First-principles data

formula	space group	case	method	remark	result
Si5C3Ge2	Imm2	at 3 GPa	GFN1-xTB (tight binding)	doubtful: it relaxed to a cell whose proportions differ from the given one's by over 8%	cell volume per atom 15 Å³/atom
EuAsP9	Cmc21	-	PBE+U	-	formation energy from the elements -0.2 eV per atom
ordered W0.5Mo0.5N	No. 25	shear strain of +6.75% between the [010] and [100] directions	DFT-LDA	-	calculated E_gap 0.0 eV
La2YLuO6	No. 6	uniaxial strain ε = +1.5% along [100]	DFT (PBE)	-	calculated E_gap 4.0 eV
CoIrSi2	No. 4	-	DFT-LDA	-	formation energy from the elements -0.7 eV per atom
Tl2Na2PBr	No. 99	-	DFT (PBEsol)	doubtful: the gap is so narrow that the bands may be inverted	hole conductivity effective mass (directional harmonic mean) 0.560 m_0
ZnCdSn2O6	R3	-	DFT (PBE)	-	average electron effective mass 0.16 m_0
Ga2S2Se	No. 44	+1.2% (100) biaxial strain	DFT (PBE)	-	calculated E_gap 0.5 eV